DFT-r2SCAN run on cubic SnPd2Mg (Fm-3m), 119Sn Mössbauer spectrum finished: δIS (Sn, rel. to CaSnO3 or SnO2) = 1.41 mm/s, quadrupolar splitting for Sn = 0.00 mm/s
DFT-r2SCAN run on rhombohedral SnPd3Mg2 (R-3m), 119Sn Mössbauer spectrum finished: δIS (Sn, rel. to CaSnO3 or SnO2) = 1.61 mm/s, quadrupolar splitting for Sn = 1.58 mm/s, principal EFG component Vzz at the Sn site = -19.1 ×10²¹ V/m², asymmetry parameter η of the Sn EFG tensor = 0.00
DFT-r2SCAN run on tetragonal SnFe6V (P4/mmm), 119Sn Mössbauer spectrum finished: δIS (Sn, rel. to CaSnO3 or SnO2) = 1.32 mm/s, quadrupolar splitting for Sn = -0.10 mm/s, principal EFG component Vzz at the Sn site = 1.16 ×10²¹ V/m², asymmetry parameter η of the Sn EFG tensor = 0.00
DFT-r2SCAN run on monoclinic Sn2In3Ba2 (C2/m), 119Sn Mössbauer spectrum finished: δIS (Sn, rel. to CaSnO3 or SnO2) = 2.24 mm/s, quadrupolar splitting for Sn = 0.81 mm/s, principal EFG component Vzz at the Sn site = -9.55 ×10²¹ V/m², asymmetry parameter η of the Sn EFG tensor = 0.40
DFT-r2SCAN run on cubic Sn4Ni4Ca3 (I-43m), 119Sn Mössbauer spectrum finished: δIS (Sn, rel. to CaSnO3 or SnO2) = 1.84 mm/s, quadrupolar splitting for Sn = 1.62 mm/s, principal EFG component Vzz at the Sn site = -19.5 ×10²¹ V/m², asymmetry parameter η of the Sn EFG tensor = 0.00
r²SCAN+rVV10 run on orthorhombic Sn2BiTe3 (Immm), 119Sn Mössbauer spectrum finished: δIS (Sn, rel. to CaSnO3 or SnO2) = 3.40 mm/s, quadrupolar splitting for Sn = -0.22 mm/s, principal EFG component Vzz at the Sn site = 2.60 ×10²¹ V/m², asymmetry parameter η of the Sn EFG tensor = 0.04
r²SCAN+rVV10 run on Cd2SnBr6 (C2/m), 119Sn Mössbauer spectrum finished: δIS (Sn, rel. to CaSnO3 or SnO2) = 4.27 mm/s, quadrupolar splitting for Sn = -0.22 mm/s, principal EFG component Vzz at the Sn site = 2.51 ×10²¹ V/m², asymmetry parameter η of the Sn EFG tensor = 0.61
DFT-r2SCAN run on Nb6NiSn2 (P-62m), 119Sn Mössbauer spectrum finished: δIS (Sn, rel. to CaSnO3 or SnO2) = 1.63 mm/s, quadrupolar splitting for Sn = -1.00 mm/s, principal EFG component Vzz at the Sn site = 12.1 ×10²¹ V/m², asymmetry parameter η of the Sn EFG tensor = 0.00
DFT-r2SCAN run on rhombohedral Sn2InK6 (R-3m), 119Sn Mössbauer spectrum finished: δIS (Sn, rel. to CaSnO3 or SnO2) = 2.19 mm/s, quadrupolar splitting for Sn = -0.81 mm/s, principal EFG component Vzz at the Sn site = 9.81 ×10²¹ V/m², asymmetry parameter η of the Sn EFG tensor = 0.00
r²SCAN+rVV10 run on monoclinic SnNpTl2S4 (P2/m), 119Sn Mössbauer spectrum finished: δIS (Sn, rel. to CaSnO3 or SnO2) = 3.83 mm/s, quadrupolar splitting for Sn = -0.13 mm/s, principal EFG component Vzz at the Sn site = 1.53 ×10²¹ V/m², asymmetry parameter η of the Sn EFG tensor = 0.56
DFT-r2SCAN run on hexagonal SnHgCa (P6_3/mmc), 119Sn Mössbauer spectrum finished: δIS (Sn, rel. to CaSnO3 or SnO2) = 1.84 mm/s, quadrupolar splitting for Sn = 1.19 mm/s, principal EFG component Vzz at the Sn site = -14.3 ×10²¹ V/m², asymmetry parameter η of the Sn EFG tensor = 0.00
r²SCAN+rVV10 run on orthorhombic Bi2Sn2Ca5 (Cmce), 119Sn Mössbauer spectrum finished: δIS (Sn, rel. to CaSnO3 or SnO2) = 2.00 mm/s, quadrupolar splitting for Sn = -0.61 mm/s, principal EFG component Vzz at the Sn site = 6.47 ×10²¹ V/m², asymmetry parameter η of the Sn EFG tensor = 0.91